Calculations on the etch step (*Si)2(*SiH)Si(OH) + HF(g) → (*Si)2SiF(OH) + *SiH2 (HF breaking the Si-Si dimer bond) on Si(100)-(2×1), with one OH and one H on each dimer, and every OH on the same side of the row (1.18 nm² cell) with HSE06-D3(BJ)//r2SCAN+rVV10 (remark: not checked against measurements) yield a pre-reaction adsorption energy, negative for a bound state of -0.69 eV and a product energy with respect to the separated reactants of -1.31 eV.
Calculations on the reaction OH* + MeSO3H → O3SMe* + H2O (surface group's replacement) on β-phase Ga₂O₃(010) surface after hydroxylation, with areal densities of 5.8 nm⁻² for terminal OH and 5.8 nm⁻² for bridging OH (1.37 nm² supercell) with HSE06-D3(BJ)//r2SCAN+rVV10 (remark: not checked against measurements) yield an adsorption energy prior to reaction, negative for binding of -1.07 eV, an energy change on going from the separated reactants to the separated products of -1.02 eV, a product-complex energy relative to the separated reactants (products adsorbed, not yet desorbed) of -1.69 eV and a desorption energy of the gaseous product of 0.67 eV.
With ωB97M-V//r2SCAN+rVV10, we obtain for the ligand transfer F* + SiCl4 → Cl* + SiFCl3, which hands Cl to a top Ca atom (originally bonded to 7 F) on CaF2(111) (1.52 nm² cell) (remark: not checked against measurements) a pre-reaction adsorption energy, negative for a bound state of -0.45 eV, an energy change of reaction, separated reactants to products after desorption of -0.72 eV, a final-state energy before desorption, relative to the separated reactants of -1.13 eV and a product desorption energy of 0.40 eV.
Calculations on the reaction BH3(g) → BH2* + H* (dissociative adsorption) at the two atoms of one dimer (bare Ge and bare Ge) on clean Ge(001)-2×1 with +1.5% in-plane biaxial strain (2.64 nm² supercell) with HSE06-D3(BJ)//r2SCAN+rVV10 (remark: not checked against measurements) yield an adsorption energy prior to reaction, negative for binding of -1.47 eV.
Calculations on the reaction HfCl4 → HfCl3* + Cl* (dissociative adsorption) on Ru(0001) clean surface (1.01 nm² supercell) with rev-vdW-DF2//r2SCAN+rVV10 (remark: not checked against measurements) yield an adsorption energy prior to reaction, negative for binding of -2.40 eV, an E_rxn (product vs. separated reactants) of -2.41 eV and a reaction energy for the lowest-energy site found, from separated reactants to product of -2.47 eV.
With r2SCAN+rVV10, we obtain for the reaction Si2H6(g) → Si2H5* + H* (dissociative adsorption) at the two atoms of one dimer (bare Si and bare Si) on clean Si(001)-2×1 having a lone germanium atom in the subsurface position just under the site (2.36 nm² supercell) (remark: not checked against measurements) an adsorption energy prior to reaction, negative for binding of -0.64 eV and an E_rxn (product vs. separated reactants) of -2.57 eV.
Calculations on the reaction O-H* + WF6 → O-WF5* + HF (first ligand exchange) on amorphous SiO2 with 4.1 OH per nm² (1.45 nm² cell) with r2SCAN+rVV10 (remark: not checked against measurements; one patch of a glass that a learned potential made) yield an adsorption energy prior to reaction (negative values indicate binding) of -0.57 eV, a final-state energy with the by-product desorbed, referenced to the isolated reactants of 0.14 eV, an E_rxn at the preferred site among those considered (non-interacting reactants to non-interacting products) of -0.22 eV, a reaction energy ΔE from non-interacting reactants to adsorbed products, desorption not included of -0.40 eV and a desorption energy of the gas-phase product of 0.54 eV.
With rev-vdW-DF2//r2SCAN+rVV10, we obtain for the reaction PH3(g) + H* → PH2* + H2(g) (exchange with a surface group; the two bonds swap partners) at a surface Si atom on fully strained Si₀.₇₅Ge₀.₂₅(001)-(2×1) on the Si lattice, H-covered, in-plane strain −1.0% (2.36 nm² supercell) (remark: not checked against measurements; one random arrangement of the alloy) an adsorption energy prior to reaction, negative for binding of -0.20 eV, an energy change on going from the separated reactants to the separated products of -0.31 eV, a product-complex energy relative to the separated reactants (products adsorbed, not yet desorbed) of -0.35 eV and a desorption energy of the gaseous product of 0.04 eV.
Calculations on the etch step (*N)2(*NH)SiF + H2O(g) → (*N)(*NH)SiF(OH) + *NH (H2O breaking the Si-N back bond (to *N)) on amorphous Si₃N₄ functionalized with NH₂ (4.3/nm²) and NH (4.3/nm²) (cleavage of the 1.82 Å bond of the Si initially coordinated by F at 1.61 Å and N at 1.70, 1.78 and 1.82 Å, cell area 1.16 nm²) with rev-vdW-DF2//r2SCAN+rVV10 (remark: not checked against measurements; one patch of a glass that a learned potential made; one site of one small amorphous model; the surface is metastable, as it has a lower form) yield a pre-reaction adsorption energy (negative = favorable) of -0.72 eV.
With HSE06-D3(BJ)//r2SCAN+rVV10, we obtain for the ligand transfer F* + GaCl3 → Cl* + GaFCl2, which hands Cl to a top Hf atom (originally bonded to 5 F and 3 O) on fluorinated monoclinic HfO2(-111), with 18.3 F per nm² (1.31 nm² cell) (remark: not checked against measurements; the starting site has a lower form; the surface is metastable, as it has a lower form) a pre-reaction adsorption energy, negative for a bound state of -1.04 eV.
With RPBE//r2SCAN+rVV10, we obtain for the reaction AlMe3 → AlMe2* + Me* (dissociative adsorption) on bare W(110) (1.13 nm² cell) (remark: not checked against measurements) an adsorption energy prior to reaction, negative for binding of -0.54 eV and an E_rxn (product vs. separated reactants) of -1.24 eV.
Calculations on the reaction SiH4(g) → SiH3* + H* (dissociative adsorption; SiH3 goes to the N atom and H to the Al atom) at two bonded surface atoms (bare Al and bare N) on bare AlN(10-10) surface (1.23 nm² supercell) with r2SCAN+rVV10 (remark: not checked against measurements) yield an adsorption energy prior to reaction, negative for binding of -0.54 eV and an E_rxn (product vs. separated reactants) of -2.58 eV.
Calculations on the reaction GaH(g) + H* → GaH2* (insertion in a surface bond) at a surface Ga atom on GaN (0001) face covered with adsorbed hydrogen (H coverage of 3/4 monolayer, surface supercell of 1.05 nm²) with ωB97M-V//r2SCAN+rVV10 (remark: not checked against measurements) yield an adsorption energy prior to reaction, negative for binding of -2.32 eV and an E_rxn (product vs. separated reactants) of -2.16 eV.
With RPBE//r2SCAN+rVV10, we obtain for the reaction SiH4(g) → SiH3* + H* (dissociative adsorption; SiH3 goes to the As atom and H to the Ga atom) at a threefold atom at the trench's edge and the dimer atom that it bears (bare Ga and bare As) on clean GaAs(001)-β2(2×4) (2.55 nm² cell) (remark: not checked against measurements) an adsorption energy prior to reaction, negative for binding of 0.12 eV and an E_rxn (product vs. separated reactants) of -0.12 eV.
Calculations on the ligand transfer O* + TiF4 → O-TiF3* + F*, which hands F to a top In atom (originally bonded to 5 O) on pristine bixbyite In₂O₃(111) surface (1.78 nm² supercell) with HSE06-D3(BJ)//r2SCAN+rVV10 (remark: not checked against measurements) yield a pre-reaction adsorption energy, negative for a bound state of -1.92 eV.
With RPBE//r2SCAN+rVV10, we obtain for the reaction Al(CH3)3(g) + H* → Al(CH3)2* + CH4(g) (exchange with a surface group; the two bonds swap partners) at a surface Si atom at a step's edge on bilayer-stepped 4H-SiC(000-1):H surface (2.62 nm² supercell) (remark: not checked against measurements) an adsorption energy prior to reaction, negative for binding of 0.13 eV, an energy change on going from the separated reactants to the separated products of 0.25 eV, a product-complex energy relative to the separated reactants (products adsorbed, not yet desorbed) of 0.39 eV and a desorption energy of the gaseous product of -0.14 eV.